Simulation summary

Calculations on orthorhombic Ca$_{2}$Cu$_{2}$Al (Immm) with r²SCAN yield a bulk modulus K of 53 GPa.
Calculations on Cu2CoF6 (Cc) with r2SCAN+U yield a bulk modulus K of 59 GPa.
Calculations on tetragonal Nb$_{5}$Mo$_{4}$Al (P4/mmm) with r²SCAN yield a bulk modulus K of 205 GPa.
Calculations on CaSc2Cu3 (P4/mmm) with r²SCAN yield a bulk modulus K of 71 GPa.
Calculations on monoclinic Pt$_{5}$B$_{2}$ (C2/c) with r²SCAN yield a bulk modulus K of 241 GPa.
With r²SCAN, we obtain for tetragonal Sc$_{5}$Rh$_{4}$Pd (P4/mmm) a bulk modulus K of 144 GPa.
With r²SCAN, we obtain for tetragonal Ni$_{2}$PdPtGe$_{2}$ (P4mm) a bulk modulus K of 191 GPa.
With r²SCAN, we obtain for orthorhombic Sc$_{2}$MgIr$_{2}$ (Immm) a bulk modulus K of 128 GPa.
With r²SCAN, we obtain for cubic VFeRuAl (F$\bar{4}$3m) a bulk modulus K of 245 GPa.
With r²SCAN, we obtain for hexagonal Zr$_{3}$Pt$_{2}$AuAl$_{3}$ (P$\bar{6}$2m) a bulk modulus K of 157 GPa.
Calculations on tetragonal Sc$_{5}$PtGa$_{4}$ (P4/mmm) with r²SCAN yield a bulk modulus K of 94 GPa.
With r2SCAN+rVV10, we obtain for LiTl2RhCl6 (P-3m1) a bulk modulus K of 21 GPa.